DFT results

Task: estimate the MS0 result for SnPbCd2SeTe3 in Pm.
Answer: E_mix (ref. Pb2Cd2SeTe3 and Sn2Cd2SeTe3, both Pm) -1.512 meV per atom